According to r2SCAN meta-GGA, Sr3LiAu2Sn3 (R32) (remark: doubtful: the cell and its end members may not have kept one structure) has a mixing energy relative to SrLiSn and SrAuSn in the P-6m2 structure of 10.05 meV atom⁻¹.
At the HSEsol+SOC level, Sr3Li2AuSn3 (No. 155) (remark: doubtful: it includes the strain energy of another functional's geometry) shows a mixing energy relative to SrLiSn and SrAuSn in the P-6m2 structure of 11.96 meV atom⁻¹.